Computed values

Formula & Space group & Case & Method & Result \\
\hline
NaCl-type barium monoxide & - & - & r²SCAN & per-axis rms displacement of Ba atoms from equilibrium at 0 K 0.039 Å; per-axis rms displacement of O atoms from equilibrium at 0 K 0.073 Å \\
PtMgO3 & No. 161 & absolute temperature 300 K & r²SCAN & cubic-to-harmonic force ratio in percent at classical thermal displacements 13; percentage contribution of four-phonon processes to the scattering of heat-carrying phonons 3; coherences' conductivity κC as a percentage of total lattice thermal conductivity 1 \\